Calculated properties

Within SevenNet-l3i5 (machine-learned potential), intermetallic CoAg (P-6m2) is found to have an average volume per atom of 14.6 Å³ per atom.
Within PET-OMat-S (machine-learned potential), the cadmium zinc vanadium oxide CdZnV2O7 (C2) (+2.25% (001) biaxial strain, out-of-plane dimension fixed) is found to have an E(ε) − E(0) of 7.724 meV/atom and an average in-plane stress (σxx + σyy)/2 (tensile > 0) of 3.784 GPa.
Within r2SCAN, the lead titanium tin oxide Pb2TiSnO6 (I4mm) (under biaxial strain of +0.8% in the (001) plane) is found to have a strain component in the direction normal to (001) of -0.736 %.
A sheet of VSnS4 (on the lattice of NbSnS4) was studied in r2SCAN, where its net magnetic moment μ equals 0.17 μB per atom.